DFT results

At the PBE0@PBE level, a B3 AlAs(110) slab (10.1 Å film) shows a computed band gap of 2.05 eV. Measurements on bulk AlAs (F-43m) find a band gap of 2.16 eV (approximate).
At the r2SCAN level, the (010) surface of IrPt in Pmmn (11.6 Å film) (remark: doubtful: it includes the strain energy of another functional's geometry) shows an E_surf of 2.60 J m-2.
According to PBE, C15 CaPt2 has a density of electronic states g(E) within roughly 0.4 eV on either side of the Fermi level of 0.604 states/eV per atom.
According to PBEsol, Zn2HfGeO6 in R3 has a volume of 10.5 Å³/atom.
According to PBE, tetragonal ordered Hf0.5Zr0.5Ge0.5Si0.5O4 in I-4, #82 has a conduction-band effective mass of 1.62 m_e.
According to PBE+D3, a rhombohedral ordered InP0.5Sb0.5(11-20) slab in R3m, #160 (8.8 Å film) has an ionization potential (IP) of 4.84 eV.
According to r2SCAN+rVV10, silver incorporated on the nickel sublattice in tetragonal LuNi2B2C in I4/mmm, #139 (1 in 10) (remark: doubtful: it includes the strain energy of another functional's geometry) has an energy of substitution of 2.11 eV.
According to RPBE, trigonal CaCdNi5Zn5 in P3m1, #156 has a density of electronic states g(E) within roughly 0.4 eV on either side of the Fermi level of 0.698 states/eV per atom.
According to PBEsol, lutetium incorporated on the sodium sublattice (next to 4 Hg and 4 Na) in tetragonal Na3Hg in I4/mmm, #139 (1 in 24) has a lattice parameter along the a axis of 5.362 Å, a unit-cell parameter c of 7.578 Å, a ⟨d⟩ from the doped site to its 8 NNs of 3.226 Å and a lattice volume change on a per-atom basis of -0.793 %.
According to rev-vdW-DF2, trigonal NbSnS2Se2 in P3m1, #156 has a density of electronic states g(E) within roughly 0.4 eV on either side of the Fermi level of 0.373 states/eV per atom.
At the PW91 level, Si substituting for Sn in ilmenite-type MgSnO3 in R-3 (1 in 8) (remark: doubtful: it includes the strain energy of another functional's geometry) shows an energy of substitution of -2.35 eV.
At the r2SCAN level, cubic Mn3InC in Pm-3m, #221 (remark: doubtful) shows a longitudinal wave speed cL in a polycrystal of 5.832 km s⁻¹, a transverse sound velocity vt of the polycrystalline aggregate of 3.424 km s⁻¹ and a Debye temperature ΘD from the average sound velocity of 474.3 K.